{"compound": "reaction CO* → C* + O* on Si/Ti-terminated C54-TiSi2(131) (axes a < b < c)", "method": "r2SCAN+rVV10//rev-vdW-DF2", "remark": "the same calculation in rev-vdW-DF2 missed its lab check", "barrier height from the adsorbed reactant to the transition state [eV]": 1.07, "energy of the activated complex relative to the reactant in the gas phase [eV]": -0.86}
{"compound": "reaction Al(EtCp)(CH3)* → Al(CH3)* + (EtCp)* on Al-terminated Ni2Al3(10-11)", "method": "r2SCAN+rVV10//rev-vdW-DF2", "remark": "the same calculation in rev-vdW-DF2 missed its lab check; an adsorbate's ring lies on the surface, and has nearly left its metal", "barrier height from the adsorbed reactant to the transition state [eV]": 0.21}
{"compound": "reaction Cu(P(CH3)3)(acac)* → Cu(CH3C(O)CHC(CH2)O)(P(CH3)3)* + H* on Al-terminated θ-CuAl2(001) precovered with 5.5 C2H5 per nm²", "system": "1.83 nm² cell, acac: acetylacetonate", "method": "optB88-vdW//rev-vdW-DF2", "remark": "the same calculation in rev-vdW-DF2 missed its lab check on clean surfaces' barriers; the surface itself rearranges; an adsorbed state may be short-lived; it may split as it lands; the layer rearranges into a higher form than its reference, and a lower one may exist", "barrier height from the adsorbed reactant to the transition state [eV]": 1.63}
{"compound": "reaction Hf(N(CH3)2)2(Cp)* → Hf(N(CH3)2)2* + (Cp)* on Si-terminated HfSi(210) (axes b < c < a)", "method": "optB88-vdW//rev-vdW-DF2", "remark": "the same calculation in rev-vdW-DF2 missed its lab check; DFT didn't follow the whole path", "barrier height from the adsorbed reactant to the transition state [eV]": 1.40}
{"compound": "the reaction Rh(CH2CHCH2)(CO)2* → Rh(CH2CHCH)(CO)2* + H* on Rh(111) precovered with 6.0 NH per nm²", "system": "1.01 nm² cell", "method": "RPBE//rev-vdW-DF2", "remark": "the layer rearranges into a higher form than its reference, and a lower one may exist", "barrier height from the adsorbed reactant to the transition state [eV]": 1.20, "energy of the activated complex relative to the reactant in the gas phase [eV]": 0.75, "coverage-induced shift of the transition-state energy from its clean-surface value, both relative to the gas phase [eV]": 1.17}
{"compound": "surface reaction CH₃CC_ads → CH₂CC_ads + H_ads on RuAl(110), Al/Ru termination", "method": "RPBE//rev-vdW-DF2", "barrier height from the adsorbed reactant to the transition state [eV]": 0.82}
{"compound": "the reaction CHC* → C2* + H* on Al/Rh-terminated RhAl(110) precovered with 15.8 Al per nm²", "system": "1.01 nm² cell", "method": "r2SCAN+rVV10//rev-vdW-DF2", "remark": "the same calculation in rev-vdW-DF2 missed its lab check on clean surfaces' barriers; the surface itself rearranges; an adsorbed state may be short-lived", "barrier height from the adsorbed reactant to the transition state [eV]": 1.26}
{"compound": "the reaction Hf(NH2)Cp2* → HfCp2(NH)* + H* on Hf/N-terminated HfN(100)", "method": "RPBE//rev-vdW-DF2", "barrier height from the adsorbed reactant to the transition state [eV]": 1.12}
{"compound": "HI* → H* + I* on CO-precovered Ru(0001) (9.8 CO/nm²)", "system": "lateral cell area: 1.02 nm²", "method": "optB88-vdW//rev-vdW-DF2", "remark": "the same calculation in rev-vdW-DF2 missed its lab check on clean surfaces' barriers; the saddle is mainly another motion than the bond's breaking", "barrier height from the adsorbed reactant to the transition state [eV]": 0.05, "transition-state energy relative to the separately adsorbed products [eV]": 1.72}
{"compound": "reaction Ni(Me-amd)2* → Ni(Me-amd)* + Me-amd* on Ni/Si-terminated NiSi(111) precovered with 5.2 Cl per nm²", "system": "1.54 nm² cell, Me-amd: N,N'-dimethylacetamidinate", "method": "RPBE//rev-vdW-DF2", "remark": "the layer rearranges into a higher form than its reference, and a lower one may exist; the saddle has no imaginary mode on a rigid slab; the surface itself rearranges; the search may have missed a lower arrangement of the layer", "barrier height from the adsorbed reactant to the transition state [eV]": 0.03}
{"compound": "surface decomposition of AlH(CH₃)Cl* to AlH(CH₃)* + Cl* on the Al termination of NiAl(100)", "method": "RPBE//rev-vdW-DF2", "barrier height from the adsorbed reactant to the transition state [eV]": 0.17, "energy of the activated complex relative to the reactant in the gas phase [eV]": -1.69}
{"compound": "the reaction IrCp(CO)2* → Ir(CO)2* + (Cp)* on Ir(100)", "method": "rev-vdW-DF2", "remark": "this method missed its lab check; an adsorbate's ring lies on the surface, and has nearly left its metal; it probably has a faster way to split", "barrier height from the adsorbed reactant to the transition state [eV]": 0.73}